First-principles data

## CrFePt6 (P4/mmm, No. 123)
rMS-RPBEl results
heat of formation: -0.30 eV/atom

## K2N2F (C2/m, No. 12)
r²SCAN+rVV10 results
heat of formation: -1.33 eV/atom

## AuC2N3 (Cmcm, No. 63)
GAM results
remark: doubtful: it includes the strain energy of another functional's geometry
heat of formation: 0.35 eV/atom

## TiZr2N (Immm)
MACE-MPA-0 (machine-learned potential) results
heat of formation: -0.94 eV/atom

## C3H6CrN2O6 (P2_1/m, No. 11)
hybrid DFT (HSE06) results
remark: doubtful: it includes the strain energy of another functional's geometry
heat of formation: -0.38 eV/atom

## Nb2Co3Zn2 (R-3m, No. 166), spins ferromagnetic
DFT (PBEsol) results
heat of formation: -0.14 eV/atom

## C26H16S2 (P2_1/c, No. 14)
SevenNet-0+D3(BJ) (machine-learned potential) results
heat of formation: -0.05 eV/atom

## ZnPtF6 (P-31c, No. 163)
DFT (PBEsol) results
heat of formation: -1.71 eV/atom

## Zr3Mo5 (Im-3m)
SevenNet-l3i5 (machine-learned potential) results
heat of formation: 0.00 eV/atom

## Pt6NiBi (P4/mmm, No. 123)
DFT (r2SCAN) results
remark: doubtful
heat of formation: -0.03 eV/atom

## Ga3Te4 (C2/m, No. 12)
rMS-RPBEl results
remark: doubtful: it includes the strain energy of another functional's geometry
heat of formation: -0.19 eV/atom

## SnC (P-6m2, No. 187)
PET-MAD-S 1.6 (machine-learned potential) results
heat of formation: 1.62 eV/atom

## CdIn2O4 (R3m)
DFT (PBEsol) results
heat of formation: -1.48 eV/atom

## LaSH (P-6m2, No. 187)
hybrid DFT (HSE06) results
remark: doubtful: it includes the strain energy of another functional's geometry
heat of formation: -1.75 eV/atom

## In2Al4N5Sb (P3m1)
MACE-MPA-0 (machine-learned potential) results
heat of formation: -0.61 eV/atom

## Sr2Lu2O5 (P4/mmm, No. 123)
DFT (PBEsol) results
heat of formation: -3.10 eV/atom